DFT results

- Mg-Sc-Ag compound MgScAg4 (#216): HSE06 hybrid DFT electronic density of states near the Fermi level (within about 0.4 eV) 0.455 states/eV per atom, Voigt–Reuss–Hill shear modulus 36.89 GPa, Young's modulus E in the Hill approximation 96.05 GPa, c11 118.4 GPa, c12 62.00 GPa, c44 44.14 GPa
- titanium manganese telluride (TiMnTe4) (#164), pressurized to 0.5 GPa: r2SCAN meta-GGA calculated band gap 0.0 eV
- CdZnTe2 (R3m), +4.5% shear strain between [1-100] and [0001]: PBEsol+D3(BJ) E_strain 2.844 meV per atom, shear stress 0.674 GPa
- Li4Mg2Cd2Bi3Sb (Fmm2): DFT (PBEsol) heat of formation -0.4 eV atom⁻¹
- CaB2SiO6 (#148), (11-20) plane strained biaxially by +2%, remaining dimensions unchanged: r2SCAN meta-GGA lowest Γ-point phonon frequency excluding acoustic modes (imaginary reported as negative) 170.7 1/cm, ε_∞ (isotropic average) 2.946, static refractive index n(0) averaged over directions 1.716
- Sr2Mg4BiSb3 (Amm2): r2SCAN+rVV10 (remark: doubtful: it includes the strain energy of another functional's geometry) heat of formation -0.8 eV atom⁻¹
- tantalum titanium carbide (TaTi2C3) (#129): HSE06 hybrid DFT electronic density of states near the Fermi level (within about 0.4 eV) 0.187 states/eV per atom
- K2InCl5 (C2): DFT (PBEsol) hole effective mass m_h* harmonically averaged over directions 4.082 mₑ, Voigt–Reuss–Hill shear modulus 3.14 GPa, Young's modulus E in the Hill approximation 8.41 GPa, ν_VRH 0.340, longitudinal sound velocity v_l (polycrystalline) 2.399 km/s
- Mo-Rh-Co compound Mo2RhCo (#47), +3.6% uniaxial strain parallel to [001]: DFT (PBEsol) electronic density of states near the Fermi level (within about 0.2 eV) 0.698 states/eV per atom, mean magnitude of the group velocity on the Fermi surface 4.257 10⁵ m/s, E_strain 22.62 meV per atom, σ_uniaxial (tensile > 0) 13.89 GPa
- rubidium tantalum niobium sulfide (Rb2TaNbS6) (#44): r2SCAN meta-GGA heat of formation -1.3 eV atom⁻¹
- tantalum zinc gallium silicide (TaZnGaSi) (#119): r2SCAN meta-GGA crystallographic density D_x 9.618 g/cm³, average nearest-neighbor distance 2.598 angstrom, a 3.674 angstrom, c 8.806 angstrom, average distance from the Si site to its 12 nearest neighbors 2.777 angstrom
- Hf3GeO8 (Pmmm): HSE06 hybrid DFT calculated band gap 3.3 eV
- vanadium molybdenum carbide (VMoC) (#157): DFT (PBEsol) bulk modulus B 292 GPa
- BaGeF4 (#123): r2SCAN meta-GGA average volume per atom 17 Å3/atom
- NbTaSi2C4 (#156), -0.8% uniaxial strain parallel to [11-20]: r2SCAN meta-GGA a 3.217 angstrom, c 10.99 angstrom, crystallographic density D_x 6.402 g/cm³, average nearest-neighbor distance 1.956 angstrom, smallest first-neighbour distance of niobium 2.040 angstrom, longest Nb–neighbour distance in the first coordination sphere 2.210 angstrom
- Mg2STe (#156): SevenNet-l3i5+D3(BJ) (machine-learned potential) energy relative to the R3m phase -4.75 meV per atom